DFT results

With GGA-PBEsol, we obtain for the band of the bend of NH bonded to two Si (the highest in wavenumber of 3 such; one mode per cell) at the reacting site after the step N-H* + B2H6 → N-B2H5* + H2 on β-Si3N4(0001) surface terminated with 6.0 NH2 and 6.0 NH per nm² (lateral cell size 1.5 nm²) (remark: not checked against measurements; the product may have lower forms) an infrared intensity (per cell, field normal to the surface) of 12 km/mol. With HSE06 hybrid DFT, we obtain for the indium-selenium pair (In_Si–Se_Si) in silicon-I (charge 0, spin 1/2, about C3v symmetry, nucleus: Si with 4 Si at 2.36 Å, 3.71 Å from the atom with the most spin, mean of 6 alike) (remark: probably depends on the cell's size; the isotropic part lacks core polarization) an isotropic ²⁹Si hyperfine coupling a of -17.1 MHz and an axial ²⁹Si hyperfine coupling b (A∥ = a + 2b) of -0.86 MHz. With r2SCAN+rVV10//rev-vdW-DF2, we obtain for the reaction Ru(CH2CHCHCH2)(PhEt)* → Ru(CH2CHCHCH)(PhEt)* + H* on Ru(10-15) precovered with 5.9 CO per nm² (1.69 nm² cell, PhEt: ethylbenzene) (remark: the same calculation in rev-vdW-DF2 missed its lab check on clean surfaces' barriers) an energy of the transition state less that on the clean surface, both relative to the gas of 0.40 eV. With r2SCAN+rVV10//rev-vdW-DF2, we obtain for *CH3OH → *CH3 + *OH on the Al-terminated (100) facet of NiAl (remark: not checked against measurements) a reaction energy (each species adsorbed separately) of -2.42 eV. With optB88-vdW//rev-vdW-DF2, we obtain for the reaction Co(Me-amd)* + H* → Co* + HMe-amd* on Co/Si-terminated CoSi2(110) (HMe-amd: N,N'-dimethylacetamidine, Me-amd: N,N'-dimethylacetamidinate) (remark: this method puts whole depositions too far uphill) a reaction energy (each species adsorbed separately) of -0.31 eV. Calculations on an O atom (bonded to 2 In and 2 Zn; to 1 In and 3 Zn without the defect; 3.99 Å from the defect) at interstitial H (charge +1; as a hydroxyl; nearest metals In at 2.6 Å, In at 2.6 Å, In at 2.9 Å, In at 3.4 Å and In at 3.5 Å) in a-In-Zn-O (cation ratio In:Zn = 2:1) with HSE06 on r2SCAN geometries (remark: such values missed their lab check; a learned potential made the glass) yield a quadrupole coupling C_Q of ¹⁷O of 1.99 MHz. Calculations on the etch step (*Ge)GeH2(OH) + HF(g) → *GeH + GeH2F(OH)(g) (HF breaking the last Ge-Ge back bond) on Ge(111):H (1 H per top Ge) (periodic slab with a lateral area of 1.25 nm²) with r2SCAN+rVV10 yield a change in the cell's outward dipole (at the transition state, from the surface before the step) of 0.11 e Å, a Hirshfeld charge of the reacting F atom (at the transition state) of -0.24 e, a Hirshfeld charge of the reacting H atom (at the transition state) of 0.00 e and a change in the cell's outward dipole (after the step, with any gaseous product gone, from the surface before the step) of 0.14 e Å. With ωB97X-D3(BJ), we obtain for an intermediate structure in the gas-phase conversion of RhCl3 and N2H4 into Rh(NH2)2Cl3 by oxidative addition (total spin 0, having both the existing and the new bonds) a total Hirshfeld charge on the first reactant's atoms of -0.59 e. Calculations on the band of the Hf-O stretch of O bonded to Hf and O (mixed with the bend of OH bonded to Hf and Si; 2 modes per cell) at the reacting site after the step O-HfCl3* + H2O2 → O-HfCl2(OOH)* + HCl (earlier: HfCl4 binds at O-H and loses Cl as HCl) on OH-terminated α-cristobalite SiO2(101) with 4.9 single Si-OH groups per nm² (lateral cell size 1.6 nm²) with r2SCAN+rVV10 (remark: not checked against measurements; the product may have lower forms; less sure, as it couples to atoms that were held) yield an infrared intensity (per cell, field normal to the surface) of 3.2 km/mol. Calculations on the removal of one surface atom as CO(g) on diamond(111), with one H on each top C atom, after adsorbing 2.3 O per nm² (lateral cell area of 0.88 nm²) with rev-vdW-DF2//r2SCAN+rVV10 (remark: not checked against measurements; an upper bound) yield a removal energy (at the easiest site found, with any ligands taken from the surface) of 4.98 eV. With PBEsol on r2SCAN+rVV10 geometries, we obtain for a shorted capacitor of polar (Pca21) Hf0.5Zr0.5O2 (001) between Ti-ended TiN(111) electrodes (8 cation planes thick, ordered alloy, rock-salt TiN strained to fit the film, abrupt single-domain model, polarization counted from cubic fluorite, with 1/2 O added for each outermost cation at its top interface, at the bottom electrode) (remark: the same calculation in r2SCAN+rVV10 missed its lab check; electrons in the film probably pin an interface's barrier; includes any change in the interface's bonding) a change in the electron barrier on polarization switching (pointing away from the electrode minus toward it) of 0.39 eV. With RPBE at r2SCAN's lattice, we obtain for a substitutional beryllium impurity at the indium site in cubic indium phosphide (F-43m, #216) (charge -1, Td symmetry, local vibrational mode: the highest of 2, 3-fold degenerate) a harmonic wavenumber (64-site cell, one k-point) of 468 cm-1. Calculations on the reaction Ir(CH2CHCH2)(CO)3* → Ir(CH2CHCH2)(CO)2* + CO* on Ir(111) precovered with 3.1 CH2CHCH2 per nm² (1.61 nm² cell) with harmonic transition-state theory on r2SCAN+rVV10//rev-vdW-DF2 (remark: the same calculation in rev-vdW-DF2 missed its lab check on clean surfaces' barriers; a bond is so stretched that an adsorbate may be little more than its pieces; a ligand is bound by another atom than usual; may be too fast, as any rise to the separated fragments isn't counted) yield a log10 of the forward rate constant in s⁻¹ (200 °C) of 11.8, a log10 of the forward rate constant in s⁻¹ (300 °C) of 12.0 and a log10 of the forward rate constant in s⁻¹ (400 °C) of 12.2. With r2SCAN ΔSCF, we obtain for a Zn atom (neighbours O at 1.93, 1.97, 2.03 and 2.05 Å; nearest metal Ga at 3.04 Å) in amorphous Ga-Zn oxide (Ga:Zn = 5:1) (defect-free, quenched sample 4) (remark: not checked against measurements; a learned potential made the glass) a core-level Zn 2p binding-energy shift (relative to its element's mean in the defect-free film) of -0.36 eV. With RPBE, we obtain for a single Zn adatom at an A step (with a square microfacet) of Zn(0001) (remark: the same calculation in r2SCAN+rVV10 missed its lab check on metal adatoms) an adsorption energy at the step's foot, from the free atom (negative if bound) of -0.58 eV. With HSE06 hybrid DFT, we obtain for hydrogen interstitial near the heterointerface of an amorphous ZrO2 film on amorphous Al2O3 (4.2 Å inside a-ZrO2 from interface 2, coordinated by 1 O (q = +1) or 2 Zr (q = -2)) (remark: one site in one model; the H stays a proton, with its electrons on the stack's own atoms; this method missed its lab check) an effective correlation energy U (charge 0) of -2.06 eV and an effective correlation energy U (charge -1) of 2.28 eV. Calculations on AlI2* → AlI* + I* on Al/Cu-terminated η2-CuAl(001) (axes b < c < a) with optB88-vdW//rev-vdW-DF2 (remark: the same calculation in rev-vdW-DF2 missed its lab check) yield an activation barrier from the adsorbed reactant of 0.05 eV. With HSE06 hybrid DFT, we obtain for W_Zn-H complex near the a-HfO2/a-InGaZn4O7 interface (a-InGaZn4O7 side of interface 1, d = 2.7 Å) (remark: one site in one model; this method missed its lab check) an isotropic W-183 hyperfine coupling of the atom with the most spin (charge state +2) of -100.3 MHz. Calculations on a substitutional nitrogen impurity at the oxygen site in zincite (zinc oxide) (charge state q = 0, spin S = 1/2) with GGA-PBEsol (remark: sensitive to a small gap between the defect's levels) yield an on-site force constant of N (softest direction) of 12.9 eV/Å², an on-site force constant of N (intermediate direction) of 14.5 eV/Å² and an on-site force constant of N (stiffest direction) of 14.6 eV/Å². Calculations on a Zn atom (bonded to 4 O; 3.87 Å from the defect) at an O vacancy (charge 0; the missing O was bonded to 2 Ga and 1 Zn; nearest metals Ga at 1.2 Å, Ga at 1.5 Å, Zn at 2.7 Å, Ga at 3.5 Å and Zn at 3.6 Å) in a-Ga-Zn-O (cation ratio Ga:Zn = 2:1) with HSE06 on r2SCAN geometries (remark: such values missed their lab check; a learned potential made the glass; includes a lasting rearrangement of the glass) yield a quadrupole coupling C_Q of ⁶⁷Zn of 27.9 MHz. Calculations on the reaction Cu(hfac)(vtms)* → Cu(CF3C(O)CC(CF3)O)(vtms)* + H* on Al-terminated θ-CuAl2(001) precovered with 13.7 H per nm² (1.83 nm² cell, hfac: hexafluoroacetylacetonate, vtms: vinyltrimethylsilane, SiC5H12) with rev-vdW-DF2 (remark: this method missed its lab check on clean surfaces' barriers; the surface itself rearranges; the layer rearranges into a higher form than its reference, and a lower one may exist; it may split as it lands; the barrier may be far too high, as the path may not begin at the reactant's lowest pose; may include a further rebuilding of the surface) yield an activation barrier from the adsorbed reactant of 3.14 eV. Calculations on the gas-phase silylation Rh(hfac)(CO)2 + SiH2Cl2 → Rh(SiHCl2)(CO)2 + Hhfac (Hhfac: hexafluoroacetylacetone (enol), hfac: hexafluoroacetylacetonate) with ωB97M-V//ωB97X-D3(BJ) (remark: not checked against measurements) yield a transition-state enthalpy at 298 K (relative to the separated reactants, singlet path, step 1 of 2) of 46.8 kJ/mol. With RPBE//rev-vdW-DF2, we obtain for the reaction Ru(dmbd)(CO)3* → Ru(dmbd)(CO)2* + CO* on Al/Ru-terminated RuAl(110) (dmbd: 2,3-dimethylbutadiene) an activation barrier from the adsorbed reactant of 0.00 eV and an energy of the transition state relative to the gas-phase reactant of -0.41 eV. Calculations on a Ga atom (bonded to 3 C, and to O of the surface) of intact adsorbed GaMe3 on hydroxylated (001) surface of anatase TiO2 with 4.7 terminal OH groups per nm² (θ = 0.78 nm⁻²) with HSE06 ΔSCF on r2SCAN+rVV10 geometries (remark: not checked against measurements; the real surface's full reconstruction is left out) yield a core-level Ga 2p3/2 binding-energy shift (relative to Ga bonded to 3 C in gaseous GaMe3) of -1.62 eV.